{"formula": "(0001)-oriented BaHfO8V2 surface", "sg": "P-3m1", "case": "terminated by half a plane of Ba, with O beneath, from the bulk band edges", "xc": "r2SCAN", "E_vac − E_VBM [eV]": 5.88}
{"formula": "(10-1)-oriented C3H6N7NaO2 surface", "sg": "C2/c", "case": "terminated by half a plane of Na, with N beneath, from the bulk band edges", "xc": "HSE06", "E_vac − E_VBM [eV]": 7.01}
{"formula": "(101)-oriented stannite-type copper zinc germanium sulfide surface", "case": "terminated by half a plane of Zn, with S beneath, from the bulk band edges", "xc": "r2SCAN", "E_vac − E_VBM [eV]": 5.02}
{"formula": "Ba6PtRu2O12Cl2", "sg": "P-3m1", "case": "(01-11) surface, ending in O over Ba and BaO2Cl, from the bulk band edges", "xc": "r2SCAN", "E_vac − E_VBM [eV]": 3.75}
{"formula": "AgGaGeSe4", "sg": "I-4", "case": "(110) surface, ending in half a plane of Se over AgGaSe2, from the bulk band edges", "xc": "HSE06", "E_vac − E_VBM [eV]": 7.03}
{"formula": "(10-12)-oriented ordered Ba0.5Sr0.5AgP surface", "sg": "P-3m1", "case": "P-terminated, with Ag beneath, from the bulk band edges", "xc": "r2SCAN+rVV10", "E_vac − E_VBM [eV]": 2.95}
{"formula": "(101)-oriented ordered Mg0.5Zn0.5SiP2 surface", "sg": "I-4", "case": "terminated by half a plane of P, with Mg beneath, from the bulk band edges", "xc": "r2SCAN", "E_vac − E_VBM [eV]": 4.96}
{"formula": "(130)-oriented BaBi2Se4 surface", "sg": "Cmcm", "case": "BaSe-terminated, with 2 Se beneath, from the bulk band edges", "xc": "HSE06", "E_vac − E_VBM [eV]": 4.90}